Computed values

According to r2SCAN, an In atom (neighbours O at 2.10, 2.11, 2.17, 2.19 and 2.20 Å; nearest metal Zn at 2.90 Å; 5.07 Å from the defect) at an O vacancy (charge +1; the missing O was bonded to 1 In and 3 Zn; nearest metals Zn at 1.9 Å, Zn at 2.5 Å, In at 2.5 Å, Zn at 2.7 Å and Zn at 3.0 Å) in amorphous InZnO_x (In/Zn = 1/2) (remark: not checked against measurements; a learned potential made the glass; this method's Ga and In couplings were 30 to 70% too small in two measured radicals; the isotropic part lacks core polarization; this form is never the stable one in HSE06) has an isotropic hyperfine interaction with the indium-115 nucleus of 34.5 MHz, a smallest-magnitude principal value of the ¹¹⁵In hyperfine tensor of 32.7 MHz, an A_mid(¹¹⁵In) (hyperfine principal value of intermediate magnitude) of 33.1 MHz and a principal hyperfine parameter A_ii of ¹¹⁵In (largest in magnitude) of 37.8 MHz.